Crystal; Symmetry; Case; Theory; Remark; Result
Ca4ZnAg; I422, tetragonal; -; PBEsol; -; "electronic density of states near the Fermi level (within about 0.4 eV) 0.829 states/eV per atom; Γ-point frequency of the computational cell's topmost phonon branch 177.7 1/cm"
TaFePtPd; I-4m2; +2% biaxial strain in the (001) plane; HSEsol; -; calculated Eg 0.00 eV
CaPb2SnTe4; P4/mmm, tetragonal; +1.2% biaxial strain in the (001) plane; PBEsol; without LO-TO splitting; highest Γ-point phonon frequency 149 1/cm
BiP5; Cm, monoclinic; -; rev-vdW-DF2; -; E_f 0.09 eV per atom
Ba2LaRuO6; R-3, rhombohedral; +1% uniaxial strain along [0001]; PBEsol+DMFT; not the ground state; "largest screened d-shell local moment in the paramagnetic phase 2.390 μ_B; largest unscreened (instantaneous) d-shell local moment 2.702 μ_B"
Pd2Au8InSn; P-1; -; optB88-vdW; doubtful: it includes the strain energy of another functional's geometry; E_f -0.09 eV per atom
Cd3ZnSe4; Amm2; +2.4% shear strain between [010] and [100]; PBEsol; without LO-TO splitting; highest Γ-point phonon frequency 195 1/cm
BaInCu2; R3m, rhombohedral; -; PBEsol; -; electron-phonon resistivity at 300 K 25.3 micro-ohm cm
Mg2Ag3Sn; C2/m; -; PBEsol; -; "density ρ 7.313 g/cm3; mean separation ⟨d⟩ between silver and its 8 closest neighbors 2.895 angstrom"
CaOsRuO6; P312, trigonal; -; r2SCAN; doubtful; calculated minimum vertical band gap 0.566 eV
ZrS2Br2; C2/m, monoclinic; -; r²SCAN+D3(BJ)-ATM; doubtful; average electron effective mass 1.88 m_e
ScCoH6; R-3m, rhombohedral; -; GAM; doubtful: the gap is so narrow that the bands may be inverted; average electron effective mass 0.84 m_e
TiSiO4 (titanium orthosilicate); Cmmm, orthorhombic; at 20 GPa; PBEsol; -; calculated Eg 1.09 eV
Sr2TeI2; P-3m1, trigonal; -; B1WC; -; calculated minimum vertical band gap 4.138 eV
RbNbS2; P-6m2, hexagonal; -; r2SCAN; -; average volume per atom 21.2 A^3/atom
CrB-type yttrium monosilicide; Cmcm, orthorhombic; -; HSE06; -; "electronic density of states near the Fermi level (within about 0.2 eV) 0.420 states/eV per atom; avg. Fermi velocity vF 5.525 10⁵ m/s"